BeTe (space group P42/mnm) by DFT (r2SCAN) -> lowest zone-center optical phonon frequency (negative if imaginary) 24.37 cm⁻¹, average ε$_∞$ 6.526, static refractive index n(0) averaged over directions 2.555, refractive index difference n$_e$ − n$_o$ -0.050; vs expt.: BeTe (F-43m): refractive index 2.65 (at 589 nm); BeTe (zinc blende, F-43m): electronic permittivity 7 (298 K, infrared reflection)
HgBe$_4$S$_5$ (space group I$\bar{4}$m2), uniaxially strained by -3% along [110], zero transverse strain by DFT (PBEsol) -> lowest zone-center optical phonon frequency (negative if imaginary) 28.48 cm⁻¹, average ε$_∞$ 6.310, static refractive index n(0) averaged over directions 2.512
TeSe$_2$ (space group C2), uniaxial strain ε = -0.8% along [010] by HSE06+D3 -> lowest zone-center optical phonon frequency (negative if imaginary) 96.07 cm⁻¹
ZnLi$_3$ (space group Pm$\bar{3}$m), in the ZnAg$_3$ lattice by DFT (PBEsol) -> lowest zone-center optical phonon frequency (negative if imaginary) 186.3 cm⁻¹
InZnGaAl$_2$ (space group I4mm) by DFT (PBEsol) -> lowest zone-center optical phonon frequency (negative if imaginary) 72.69 cm⁻¹, 300 K lattice-scattering resistivity in the basal plane 11.75 μΩ·cm, c-axis electron-phonon resistivity at room temperature 19.53 μΩ·cm, electron-phonon coupling parameter 0.680, electronic mean free path ℓ at room temperature 8.025 nm
LiScAuAl (space group F$\bar{4}$3m) by DFT (PBEsol) -> lowest zone-center optical phonon frequency (negative if imaginary) 176.4 cm⁻¹, average ε$_∞$ 19.59, orientation-averaged phonon thermal conductivity at room temperature 10.45 W/m·K, orientation-averaged phonon thermal conductivity at room temperature for isotopically pure material 10.56 W/m·K, static refractive index n(0) averaged over directions 4.426, refractive index difference n$_e$ − n$_o$ 0.000
Al$_4$NSb$_3$ (space group I$\bar{4}$2m) by MACE-MPA-0 (machine-learned potential) -> lowest zone-center optical phonon frequency (negative if imaginary) 64.10 cm⁻¹
MoSi2-type Ti$_2$Pd (space group I4/mmm), uniaxial strain ε = -1.5% along [100] by DFT (r2SCAN) -> lowest zone-center optical phonon frequency (negative if imaginary) 151.7 cm⁻¹
sphalerite-type cadmium selenide, ε$_{biax}$ = -3% in the (110) plane by B3PW91 -> lowest zone-center optical phonon frequency (negative if imaginary) 168.5 cm⁻¹
Sr$_2$SiO$_4$ (strontium orthosilicate) (space group I4/mmm) by SevenNet-l3i5 (machine-learned potential) -> lowest zone-center optical phonon frequency (negative if imaginary) 136.2 cm⁻¹
In$_2$Al$_2$N$_3$As (space group Pmm2), in the Ga$_2$Al$_2$N$_3$As lattice by SevenNet-l3i5 (machine-learned potential) (remark: doubtful: it relaxed to a cell whose proportions differ from the given one's by over 8%) -> lowest zone-center optical phonon frequency (negative if imaginary) 48.11 cm⁻¹
Ba$_2$SrMg$_2$As$_4$ (space group C2/m) by DFT (PBEsol) -> lowest zone-center optical phonon frequency (negative if imaginary) 75.17 cm⁻¹